First-principles data

Compound & Symmetry & System & Method & Remark & Result \\
\hline
an extra Zn atom in amorphous CaMgSi2O6 & - & Fermi level at mid-gap & DFT (r2SCAN) & not checked against measurements; a learned potential made the glass & minimum-energy charge state q 2 e \\
extra Mg atom in hydrogenated amorphous silicon carbide (SiC:H) with 42% H & - & Fermi level at mid-gap & PBEsol on r2SCAN geometries & not checked against measurements; the glass is a bond-switching model; no lower charge was tried & minimum-energy charge state q 0.00 e \\
interstitial Li in amorphous SrTiO$_{3}$ & - & Fermi level at mid-gap & r2SCAN+rVV10 on r2SCAN geometries & not checked against measurements; a learned potential made the glass & minimum-energy charge state q 1 e \\
interstitial Ba in amorphous Si$_{3}$N$_{4}$ & - & Fermi level at mid-gap & DFT (r2SCAN) & not checked against measurements; a learned potential made the glass; no lower charge was tried; the guest binds to a flaw of the glass in some cells & minimum-energy charge state q 0.00 e \\
excess Na atom dissolved in fluorosilicate glass (SiOF) at 7% F & - & Fermi level at mid-gap & DFT (r2SCAN) & not checked against measurements; the glass is a bond-switching model & minimum-energy charge state q 1 e \\
an extra Ru atom in hydrogenated amorphous silicon carbide (SiC:H) with 42% H & - & Fermi level at mid-gap & HSE06 on r2SCAN geometries & not checked against measurements; the glass is a bond-switching model & minimum-energy charge state q 0.00 e \\
cubic silicon (Si) & Fd-3m & 90° Shockley partial dislocation with an Mg interstitial, Burgers vector 1/6⟨112⟩, line along ⟨110⟩, glide plane (111), core structure: glide set, with the double-period reconstruction, one defect per 15.4 Å of line & HSE06 on r2SCAN geometries & not checked against measurements & most stable charge state at the dislocation core with the Fermi level at mid-gap 1 e; stable q (bulk site, E$_{F}$ − E$_{V}$ = E$_{g}$/2) 2 e; charge transition level ε(+2/+1) at the dislocation core, relative to the bulk VBM 0.52 eV; charge transition level ε(+1/0) at the dislocation core, relative to the bulk VBM 0.86 eV; ε(+2/+1) − E$_{VBM}$ in the bulk 0.92 eV \\
interstitial Rb in amorphous InGaZnO$_{4}$ & - & Fermi level at mid-gap & HSE06 on r2SCAN geometries & not checked against measurements; a learned potential made the glass & minimum-energy charge state q 1 e \\
interstitially incorporated La in H-containing amorphous SiBCN (8% H) & - & Fermi level at mid-gap & r2SCAN+rVV10 on r2SCAN geometries & not checked against measurements; the glass is a bond-switching model; the guest binds to a flaw of the glass in some cells & minimum-energy charge state q 1 e \\
interstitial Mo atom in porous organosilicate glass (SiCOH) with two methyls per three Si atoms & - & Fermi level at mid-gap & HSE06 on r2SCAN geometries & not checked against measurements; the glass is a bond-switching model; a higher charge may be more stable & minimum-energy charge state q 1 e \\
hexagonal silicon carbide (SiC) & P6$_{3}$mc & C-site O impurity at the basal 90° Shockley partial dislocation with Si core, 4H polytype, Burgers vector 1/3⟨1-100⟩, line along ⟨11-20⟩, glide plane (0001), core structure: glide set, with the double-period reconstruction, one defect per 12.3 Å of line & HSE06 on r2SCAN geometries & not checked against measurements & most stable charge state at the dislocation core with the Fermi level at mid-gap 0.00 e; stable q (bulk site, E$_{F}$ − E$_{V}$ = E$_{g}$/2) 2 e; charge transition level ε(+2/0) at the dislocation core, relative to the bulk VBM 1.56 eV; ε(+2/+1) − E$_{VBM}$ in the bulk 2.12 eV; ε(+1/0) − E$_{VBM}$ in the bulk 2.33 eV \\
cubic gallium arsenide (GaAs) & F-43m & Fe substituting for Ga at the Ga core of a 30° Shockley partial, Burgers vector 1/6⟨112⟩, line along ⟨110⟩, glide plane (111), core structure: glide set, with its core atoms paired along the line, one defect per 16.0 Å of line & HSE06 on r2SCAN geometries & not checked against measurements & most stable charge state at the dislocation core with the Fermi level at mid-gap 1 e; stable q (bulk site, E$_{F}$ − E$_{V}$ = E$_{g}$/2) -1 e; ε(0/-1) − E$_{VBM}$ in the bulk 0.36 eV \\